Simulation summary

Q: What does r²SCAN+D3(BJ) give for SeTe (#12) (+1% biaxial strain in the (001) plane)?
A: The near-Fermi-level density of states (DOS, window half-width ≈ 0.2 eV) is 0.287 states/eV per atom, the Fermi velocity averaged over the Fermi surface is 7.921 10⁵ m/s, the energy relative to the unstrained structure is 1.144 meV/atom and the average in-plane stress (σxx + σyy)/2 (tensile > 0) is 0.571 GPa.

Task: estimate the LDA result for Hf2S5TeW (#156) (remark: doubtful: it includes the strain energy of another functional's geometry).
Answer: formation enthalpy -1.1 eV atom⁻¹